Calculated properties

RPBE//r²SCAN+rVV10 run on delta-ZnCl2 (100), reaction Zn(HCOO)* + Cl* + HCOOH(g) → Zn(HCOO)2* + HCl(g) at a top Zn atom (originally bonded to 4 Cl), 1.82 nm² cell (remark: not checked against measurements) finished: reaction energy of the ligand's uptake = 0.51 eV